When CaMgTe2 [R-3m, #166] is calculated with MACE-MPA-0 (machine-learned potential) (remark: without LO-TO splitting), the maximum zone-center phonon frequency (no LO-TO splitting) is 238 cm^-1. When LiCuGa2Se4 [I-42m, #121] (ε = +1% along [100], all other strain components zero) is calculated with PET-OMAD-S (machine-learned potential) (remark: without LO-TO splitting), the maximum zone-center phonon frequency (no LO-TO splitting) is 379 cm^-1. When Sr4NiPtCu2P4 [Imm2, #44] is calculated with SevenNet-0 (machine-learned potential), the formation energy is -0.9 eV atom⁻¹. When BiSbP2S2 [P1] is calculated with rVV10, the volume per atom is 27 Å^3/atom.